Simulation summary

| crystal | space group | case | method | remark | result |
|---|---|---|---|---|---|
| HfTe5 | - | 2D slab, +3% biaxial strain in its plane | PET-MAD-S 1.6 (machine-learned potential) | - | energy relative to the unstrained cell 15.01 meV/atom; mean in-plane stress, positive in tension 1.644 N/m |
| Mn3FeNi4 | P4/mmm, no. 123 | -1% biaxial strain in the (001) plane | PET-OMat-S (machine-learned potential) | - | energy relative to the unstrained cell 0.550 meV/atom; mean in-plane stress, positive in tension -0.761 GPa |
| AuAg2Cu2In7 | P2, no. 3 | -3% biaxial strain in the (001) plane | GGA-PBEsol | doubtful | energy relative to the unstrained cell 12.05 meV/atom |
| ordered Cd0.8Hg0.2Se | P3m1, no. 156 | -1.2% biaxial strain in the (0001) plane | Stillinger-Weber (force field) | - | energy relative to the unstrained cell 2.744 meV/atom; mean in-plane stress, positive in tension -1.339 GPa |
| Bi2Al4O9 | Pbam | -2% biaxial strain in the (001) plane | PET-MAD-S 1.6 (machine-learned potential) | - | energy relative to the unstrained cell 7.735 meV/atom; mean in-plane stress, positive in tension -5.307 GPa |
| ordered Si0.5Sn0.5 | Cm, no. 8 | +1% biaxial strain in the (001) plane | GGA-PBE | - | energy relative to the unstrained cell 1.849 meV/atom; mean in-plane stress, positive in tension 1.045 GPa |
| OsFeSb3As | Pm, no. 6 | +1.5% uniaxial strain along [010] | SevenNet-l3i5 (machine-learned potential) | - | energy relative to the unstrained cell 0.875 meV/atom; uniaxial stress, positive in tension 0.920 GPa |
| Ba2TiSnO6 | Pmm2, no. 25 | +2% biaxial strain in the (001) plane | CHGNet 0.3.0+D3(BJ) (machine-learned potential) | - | energy relative to the unstrained cell 9.009 meV/atom; mean in-plane stress, positive in tension 4.990 GPa |